First-principles data

Crystal	Space group	Functional	Remark	Calculated blueshift of the absorption onset from the bandgap [eV]	Direct-transition absorption onset at α = 10 × 10⁴ cm⁻¹ [eV]	Optical absorption coefficient for vertical transitions at a wavelength of 589 nm [per μm]	Ideal solar cell efficiency η (thickness L = 0.5 μm, direct absorption) [%]
CaAl2Si2-type Cd₂BaAs₂	-	r2SCAN+rVV10 shifted to the HSE06 gap	-	0.05	1.95	12	29.3
orthorhombic CuNd₂RbSeS₃	Cmcm	r2SCAN+rVV10 shifted to the HSE06 gap	4f levels left out	0.39	3.33	1.1	13.5
monoclinic NpIn₂Br₄Cl₂	C2/m	r2SCAN+rVV10 shifted to the HSE06 gap	-	0.18	3.91	0.00	10.2
Na3La2US6	C2/m	r2SCAN shifted to the HSE06 gap	-	0.04	1.81	9.9	31.3